1. NbMoN2 in P-6m2, +2% biaxial strain in the (0001) plane: r²SCAN density of states within about 0.2 eV of the Fermi energy 0.500 states/eV per atom, average vF 3.685 10⁵ m/s, total energy per atom referenced to zero strain 17.33 meV atom⁻¹, mean in-plane stress σ∥ (positive = tensile) 12.97 GPa
2. ordered In0.5Ga0.5Se, two-dimensional crystal, strained +1.2% along both in-plane axes: GGA-PBE calculated bandgap energy 1.20 eV